Calculated properties

| formula | space group | system | theory | remark | result | measured |
|---|---|---|---|---|---|---|
| SnSe2 | P63mc | on the lattice of SnS2 | PBE+D3(BJ) | - | average nearest-neighbor distance ⟨dNN⟩ 2.679 Å; mean Se-site bond distance (CN = 3) 2.680 Å | - |
| tetragonal lead titanium oxide | - | - | DFT (PBEsol) | - | average nearest-neighbor distance ⟨dNN⟩ 1.999 Å; lattice constant a 3.875 Å; d_min(Pb–any atom) 2.509 Å | a = 3.889 Å (macedonite, tetragonal) |
| SiGa | I-4m2 | - | DFT (PBEsol) | doubtful | average nearest-neighbor distance ⟨dNN⟩ 2.569 Å; lattice constant a 4.958 Å | - |
| AlTa2Ge | Immm | on the lattice of Ta2SiGe | r2SCAN meta-GGA | - | average nearest-neighbor distance ⟨dNN⟩ 2.594 Å; mean Al-site bond distance (CN = 4) 2.638 Å | - |
| ReTiS2Se2 | P-6m2 | on the lattice of NbReS2Se2 | rev-vdW-DF2 | - | average nearest-neighbor distance ⟨dNN⟩ 2.478 Å; mean Ti-site bond distance (CN = 6) 2.541 Å | - |
| ordered W0.5Mo0.5SSe | P-6m2 | -3.6% biaxial strain in the (0001) plane, other dimensions held | rev-vdW-DF2 | - | average nearest-neighbor distance ⟨dNN⟩ 2.455 Å; shortest center-to-vertex distance in the S coordination polyhedron 2.405 Å; d_max from S to its first coordination shell 2.405 Å | - |
| Sn2Sc2S5 | - | atomically thin sheet, on the lattice of Sc2Ge2S5 | r2SCAN meta-GGA | - | average nearest-neighbor distance ⟨dNN⟩ 2.664 Å; vertical height h between the lowest and highest atoms 13.15 Å; mean Sn-site bond distance (CN = 6) 2.856 Å | - |
| V2NiS4 | C2/m | +3.38% shear strain between [100] and [010] | DFT (PBE) | - | average nearest-neighbor distance ⟨dNN⟩ 2.314 Å; shortest center-to-vertex distance in the V coordination polyhedron 2.300 Å; d_max from V to its first coordination shell 2.861 Å | - |
| Ga2InN3 | Cm | +2% biaxial strain in the (100) plane, other dimensions held | DFT (PBE) | - | average nearest-neighbor distance ⟨dNN⟩ 2.020 Å; shortest center-to-vertex distance in the Ga coordination polyhedron 1.966 Å; d_max from Ga to its first coordination shell 2.077 Å | - |
| TaWSe4 | P-3m1 | on the lattice of WTaS4 | rVV10 | - | average nearest-neighbor distance ⟨dNN⟩ 2.561 Å; mean Se-site bond distance (CN = 3) 2.561 Å | - |
| Cr2AlC | P63/mmc | on the lattice of V2AlC | DFT (PBE) | - | average nearest-neighbor distance ⟨dNN⟩ 2.188 Å; mean Cr-site bond distance (CN = 3) 1.990 Å | - |
| ordered Cd0.5Zn0.5S | P3m1 | +3% biaxial strain in the (0001) plane, other dimensions held | DFT (PBEsol) | - | average nearest-neighbor distance ⟨dNN⟩ 2.423 Å; shortest center-to-vertex distance in the Cd coordination polyhedron 2.518 Å; d_max from Cd to its first coordination shell 2.547 Å | - |
| rhombohedral aluminium carbide | - | +2.4% uniaxial strain along [1-100], other dimensions held | DFT (PBE) | - | average nearest-neighbor distance ⟨dNN⟩ 1.983 Å; shortest center-to-vertex distance in the C coordination polyhedron 1.932 Å; d_max from C to its first coordination shell 2.235 Å | - |
| Ni5PdCoFe7 | P4mm | -1.5% biaxial strain in the (001) plane, other dimensions held | DFT (PBEsol) | - | average nearest-neighbor distance ⟨dNN⟩ 2.458 Å; shortest center-to-vertex distance in the Co coordination polyhedron 2.442 Å; d_max from Co to its first coordination shell 2.477 Å | - |
| Pb3Si5 | P1 | on the lattice of Sn3Si5 | DFT (PBEsol) | - | average nearest-neighbor distance ⟨dNN⟩ 2.611 Å; mean Pb-site bond distance (CN = 4) 3.048 Å | - |
| AlSc2N3 | C2/m | on the lattice of Sc2GaN3 | DFT (PBE) | - | average nearest-neighbor distance ⟨dNN⟩ 2.179 Å; mean Al-site bond distance (CN = 6) 2.167 Å | - |